First-principles data

r2SCAN-D4//ωB97X-D3(BJ) gives the gas-phase dissociative electron attachment e⁻ + InClI2 → InI2 + Cl⁻ (remark: not checked against measurements) a thermochemical reaction threshold ΔE(0 K) of -0.02 eV.
PBEsol on r2SCAN+rVV10 geometries gives an Al_Hf + V_O complex at the (110)-plane 180° domain wall in Pca2₁ orthorhombic Hf0.5Zr0.5O2 (reversal of the tetragonal pattern without a polar-layer shift, cations ordered on alternate planes normal to c, one defect of charge +1 per 74 Å² of wall, at (0, 0, 0) and (0.25, -0.25, -0.25) of the nonpolar prototype cell, O site in 3-fold coordination) (remark: not checked against measurements; uncorrected for its images' field, which can attract the wall; the defect changes its form as the wall passes) a magnitude of the energy change of the defect from one domain to the other of 0.587 eV.
LC-ωPBE-D3(BJ)/SMD//B3LYP-D4 gives silicon–hydrogen bond cleavage by the H2F3⁻ ion in water for silicon modeled as a Si(SiH3)3-H cluster (3 additional explicit H₂O, etchant at 1 mol L⁻¹, associative reaction path) (remark: this method missed its lab check; the change with temperature is unreliable) a per-bond log10 TST rate (rate in s⁻¹) for 1 M etchant at T = 80 °C of -2.2.
harmonic transition-state theory on RPBE//rev-vdW-DF2 predicts that the reaction Rh(acac)(cod)* → Rh(acac)* + cod* on Rh(111) precovered with 10.2 Si per nm² (1.57 nm² cell, acac: acetylacetonate, cod: 1,5-cyclooctadiene) (remark: the barrier may be far too high, as the path may not begin at the reactant's lowest pose; the surface itself rearranges; only an estimate, as no saddle converged; may be too fast, as any rise to the separated fragments isn't counted) has a log10 of the reactive uptake coefficient per gas-surface collision at T = 300 °C of -10.0.
r²SCAN gives boron nitride (F-43m, No. 216) (tensile loading in the [110] direction, uniaxial stress state) (remark: past the first instability in r2SCAN) an elastic strain energy per atom under a tensile strain of 15% of 264.1 meV per atom, an elastic strain energy per atom under a tensile strain of 17.5% of 337.2 meV per atom, an elastic strain energy per atom under a tensile strain of 20% of 412.5 meV per atom, an elastic strain energy per atom under a tensile strain of 22.5% of 488.5 meV per atom, an elastic strain energy per atom under a tensile strain of 25% of 563.4 meV per atom and an elastic strain energy per atom under a tensile strain of 27.5% of 635.8 meV per atom.
r2SCAN with HSE06 band edges predicts that a substitutional Co impurity at the In site in ordered In0.125Al0.875N (Cm, No. 8) (ordered alloy) (remark: less sure for a partly filled d or f shell; the host's gap may be too narrow; this method missed its lab check) has an E(+2/+1) - E_VBM of 0.58 eV, an E_CBM - E(+2/+1) of 3.95 eV, an E(+1/0) - E_VBM of 1.14 eV, an E_CBM - E(+1/0) of 3.39 eV, an E(0/-1) - E_VBM of 2.46 eV and an E_CBM - E(0/-1) of 2.07 eV.
r2SCAN+rVV10 predicts that Hf(OEt)4 adsorbed on amorphous SiO2 with 2.1 OSiMe3 and 2.1 OH per nm² (coverage 0.69 per nm², intact) (remark: one small patch, and a learned potential made the glass; the surface is metastable, as it has a lower form) has a surface deformation energy of 0.27 eV, a distortion energy of the adsorbate, E_dist,ads of 0.48 eV, an E_int between the deformed adsorbate and surface of -2.10 eV and a change in nonlocal dispersion energy on adsorption of -1.02 eV.
harmonic transition-state theory on optB88-vdW//rev-vdW-DF2 gives the reaction cyclo[CH2CH2CH2CH2CH]* → cyclo[CH2CH2CH2CHCH]* + H* on N-terminated ε-TaN(10-11) (remark: the same calculation in rev-vdW-DF2 missed its lab check on barriers) a log10 kf(200 °C) in s⁻¹ of 11.2, a log10 kf(300 °C) in s⁻¹ of 11.6, a log10 kf(400 °C) in s⁻¹ of 11.9 and a lg(k_rev/s⁻¹) at 300 °C, site-normalised, unit coverages of 4.5.
r2SCAN-D4//ωB97X-D3(BJ) predicts that the gas-phase dissociative electron attachment e⁻ + Hf(OMe)4 → Hf(OMe)3 + OCH3⁻ (remark: not checked against measurements) has a thermochemical reaction threshold ΔE(0 K) of 3.46 eV.
GGA-PBEsol gives yttrium-doped wurtzite Al0.75Sc0.25N (16.7% of cation sites) ((0001) thin film under -3% biaxial strain, one quasirandom Al28Sc12Y8N48 supercell, monodomain state) (remark: not checked against measurements) an e33 piezoelectric coefficient of 1.82 C m⁻², an e31 piezoelectric coefficient of -0.79 C m⁻², an e15 piezoelectric coefficient of -0.57 C m⁻² and an effective e31 of a clamped film of -1.83 C m⁻².
r2SCAN on r2SCAN+rVV10 geometries predicts that a C atom (in C4H10Al; bonded to 3 H and C; C-C 1.53 Å) of reacted AlEt3 (split into C4H10Al (on O) and C2H5 (on Ga)) on bare a-InGaZnO4 (adsorbed at an areal density of 0.86/nm²) (remark: one small patch, and a learned potential made the glass; other products may be lower) has a Bader charge on C in the ground state of 0.04 e, a C Bader charge (core-hole state, incl. hole charge) of -1.09 e and a core-hole-induced increase in the adsorbate's Bader electron count (overestimates CT) of 0.09.
r2SCAN+rVV10 predicts that a w-Al0.67Sc0.33N(0001) capacitor (Pt(111) electrodes, shorted, V = 0) (16 cation layers thick, ordered alloy with zigzag minority-cation chains, fcc Pt strained to match the film, abrupt interfaces, single domain, layers numbered from the interface the polarization points away from) (remark: not checked against measurements) has an average Bader charge of the cations in cation plane 7 of 2.23 e, an average Bader charge of the cations in cation plane 8 of 2.23 e, an average Bader charge of the cations in cation plane 9 of 2.23 e, an average Bader charge of the cations in cation plane 10 of 2.23 e, an average Bader charge of the cations in cation plane 11 of 2.23 e and an average Bader charge of the cations in cation plane 12 of 2.23 e.